Si(100)-(2×1):F with one F on each dimer atom, etch step (*Si)2(*SiF)Si• + HF(g) → (*Si)2(*SiF)SiF + H(g) (the dangling bond taking F from HF), 1.18 nm² supercell
functional: HSE06-D3(BJ)//r2SCAN+rVV10
remark: not checked against measurements
reaction energy from the separated reactants to the separated products: 0.35 eV

SiCl3CH2CHCH2* → CH2CHCH2* + SiCl3* on Ni/Si-terminated NiSi(111)
functional: rev-vdW-DF2
remark: not checked against measurements
reaction energy with each species adsorbed separately: -1.00 eV

a-SiO2 with a surface OH coverage of 4.1 per nm², reaction O-[C4H12NSi]* + Ru(acac)3 → O-Ru(acac)2* + [C4H12NSi]acac (Ru(acac)3 = tris(acetylacetonato)ruthenium) at a full inhibitor layer of bis(dimethylamino)dimethylsilane (bound by SiMe2(NMe2)2 + H* → SiC4H12N* + C2H7N; 2.1 per nm²), surface cell area 1.45 nm²
functional: HSE06-D3(BJ)//r2SCAN+rVV10
remark: not checked against measurements; one patch of a glass that a learned potential made; the slab has a lower form
reaction energy before product desorption, relative to the separated reactants: 2.24 eV
reaction energy from the separated reactants to the separated products: 2.26 eV

reaction NbCp(CO)4* → Nb(CO)4* + (Cp)* on Si-terminated NbSi2(10-12)
functional: rev-vdW-DF2
remark: this method puts whole depositions too far uphill; the surface itself rearranges
reaction energy with each species adsorbed separately: -0.61 eV

amorphous HfO2 with 6.7 OH per nm², reaction Hf(NMe2)4 → HfC8H24N4(H)* (in which the surface's O-H bond parts, with what it took from the surface in brackets; Hf(NMe2)4 = tetrakis(dimethylamido)hafnium) at a full inhibitor layer of ethanethiol (bound by EtSH + OH* → C2H5S* + H2O; 3.3 per nm²), less one molecule per cell,, 1.19 nm² cell
functional: ωB97M-V//r2SCAN+rVV10
remark: not checked against measurements; one patch of a glass that a learned potential made
reaction energy before product desorption, relative to the separated reactants: -2.06 eV

a-Si3N4 with 4.3 NH2/nm² and 4.3 NH/nm², reaction iPrOH → OiPr* + H* (by O-H scission, opening one of the surface's Si-N bonds; iPrOH = isopropanol), surface cell area 1.16 nm²
functional: r2SCAN+rVV10
remark: not checked against measurements; its edge-sharing tetrahedra may be unusually reactive; one patch of a glass that a learned potential made; the slab has a lower form
reaction energy before product desorption, relative to the separated reactants: -1.16 eV

reaction Al(C2H5)2(EtCp)* → Al(C2H5)2* + (EtCp)* on Al/Ni-terminated NiAl(110)
functional: rev-vdW-DF2
remark: this method puts whole depositions too far uphill; a bond is so stretched that an adsorbate may be little more than its pieces
reaction energy with each species adsorbed separately: -0.28 eV

SiCl(CH3)3* fragmentation step giving SiCl(CH3)2* + CH3* on an Ir(111) slab
functional: rev-vdW-DF2
remark: not checked against measurements
reaction energy with each species adsorbed separately: -1.06 eV

surface decomposition of Mo(CH3)* to Mo* + CH3* over Mo(110)
functional: RPBE//rev-vdW-DF2
remark: this method puts whole depositions too far uphill
reaction energy with each species adsorbed separately: -0.35 eV

CH3C(O)CHCCH2 dissociation into CH3CO and CH2CCH on the Si-terminated (011) surface of IrSi (lattice axes b < a < c)
functional: RPBE//rev-vdW-DF2
remark: not checked against measurements
reaction energy with each species adsorbed separately: 0.41 eV

Cu(100) with a terrace I density of 1.0 per nm², etch step *CuI + *I → CuI2(g) (the Cu is an adatom, and takes I from the terrace), 1.01 nm² supercell
functional: rev-vdW-DF2//r2SCAN+rVV10
remark: not checked against measurements
reaction energy with the products still adsorbed: 0.07 eV

a-SiCN:H (39 at.% H, Si36N22C28H54), reaction Si-CH3 + HBr → Si-Br + CH4 of one molecule with one Si-CH3 bond, scissile bond of 1.88 Å chosen to give a low-energy transition structure, attacked Si center bearing 1 N and 3 C, departing C bearing 3 H and 1 Si, angled 106°, 112° and 116° from that bond
functional: PBE0-D3(BJ) on r2SCAN+rVV10 geometries
remark: the same calculation in r2SCAN+rVV10 missed its lab check on reaction energies; the glass is a bond-switching model
E(reacted glass) + E(gas-phase by-product) − E(pristine glass) − E(gas-phase reactant): -1.16 eV

elementary step BHF* + * → BH* + F* on Rh(211)
functional: RPBE//rev-vdW-DF2
remark: not checked against measurements
reaction energy with each species adsorbed separately: -0.20 eV

bare (0001) face of ruthenium, reaction SiMe2(NMe2)2 → SiMe2(NMe2)* + NMe2* (SiMe2(NMe2)2 = bis(dimethylamino)dimethylsilane), surface cell area 1.01 nm²
functional: RPBE//r2SCAN+rVV10
remark: not checked against measurements
reaction energy before product desorption, relative to the separated reactants: 0.79 eV

the reaction Ti(NH3)I4* → Ti(NH3)I3* + I* on N/Ti-terminated TiN(100)
functional: optB88-vdW//rev-vdW-DF2
remark: this method puts whole depositions too far uphill
reaction energy with each species adsorbed separately: 0.20 eV

amorphous SiOCN containing 11 atomic percent hydrogen (modeled as Si40O40N18C10H14), reaction Si-C + H2 → Si-H + H-C of one molecule with one Si-C bond, averaged over 3 representative bonds
functional: r2SCAN on r2SCAN+rVV10 geometries
remark: the same calculation in r2SCAN+rVV10 missed its lab check on reaction energies; the glass is a bond-switching model
ΔE_rxn (vs. free molecule + empty glass, negative = favourable): 1.25 eV